First-principles data

r2SCAN+rVV10 run on CrGa2S4 (space group No. 164), +1.5% equibiaxial strain in (0001), other strain components zero finished: lowest optical phonon frequency at Γ (imaginary shown as negative) = -265.7 1/cm
optPBE-vdW run on Cd2OS (space group No. 156), at p = 1.5 GPa finished: lowest optical phonon frequency at Γ (imaginary shown as negative) = 39.11 1/cm
PET-OMAD-S (machine-learned potential) run on Al3GaNP3 (space group No. 25) finished: lowest optical phonon frequency at Γ (imaginary shown as negative) = 90.98 1/cm
GAM run on CaInZn2 (space group No. 123), constrained to the CaAu2In lattice finished: lowest optical phonon frequency at Γ (imaginary shown as negative) = 52.40 1/cm
HSE06 hybrid DFT run on Cr2Tl (space group No. 139) finished: lowest optical phonon frequency at Γ (imaginary shown as negative) = 129.1 1/cm
rVV10 run on BiSbSeTe2 (space group No. 12) finished: lowest optical phonon frequency at Γ (imaginary shown as negative) = 36.81 1/cm
PET-OMat-S (machine-learned potential) run on ordered Ba0.25Sr0.75AuSb (space group No. 12) finished: lowest optical phonon frequency at Γ (imaginary shown as negative) = 32.36 1/cm
DFT (PBEsol) run on gallium monosulfide (GaS) (space group No. 58) finished: lowest optical phonon frequency at Γ (imaginary shown as negative) = 62.37 1/cm, mean high-frequency relative permittivity = 7.399, zero-frequency electronic refractive index (directional average) = 2.720; vs experiment: GaS (P63/mmc): refractive index 2.715 (at 633 nm); GaS (hexagonal, P63/mmc): electronic permittivity 6.7 (in the basal plane)
DFT (PBEsol) run on NiRu5Ti (space group No. 123) finished: lowest optical phonon frequency at Γ (imaginary shown as negative) = 107.8 1/cm
DFT-LDA run on MnSi4 (space group No. 229), constrained to the MnGe4 lattice finished: lowest optical phonon frequency at Γ (imaginary shown as negative) = -126.3 1/cm
DFT (PBEsol) run on Zr2In (space group P63/mmc) finished: lowest optical phonon frequency at Γ (imaginary shown as negative) = 62.59 1/cm, basal-plane resistivity due to electron-phonon scattering at 300 K = 92.35 μΩ-cm, phonon-limited resistivity along the c axis at 300 K = 32.92 μΩ-cm, total EPC strength λ = 0.702, electronic mean free path at T = 300 K = 2.256 nm
MACE-MPA-0 (machine-learned potential) run on Cu2Nb (space group No. 191) finished: lowest optical phonon frequency at Γ (imaginary shown as negative) = 72.20 1/cm